[Hf(HPO4)(OH)4(H2O)]²⁻ in aqueous solution (octahedral, singlet, ligand bound by 1 phosphoryl O, protonated at phosphoryl O; ligand, in any protonation state: phosphate) was studied in B3LYP-D4/C-PCM with no outer waters, where its d(O–H) of the most positively charged hydrogen equals 0.969 Å, its vibrational zero-point energy equals 262.7 kJ mol⁻¹ and its Hf coordination number equals 6.